First-principles data

compound; symmetry; method; result
orthorhombic LiGeSbTe; Pmn21, No. 31; HSE06; calculated band gap 0.8 eV
trigonal CHAsO; P3m1, No. 156; optB86b-vdW; formation energy -0.1 eV per atom
orthorhombic potassium trichloride; Pnma, No. 62; DD-r2SCANH; calculated band gap 5.4 eV
hexagonal Nb2GeAs; P-6m2, No. 187; r2SCAN; volume 17 Å³ per atom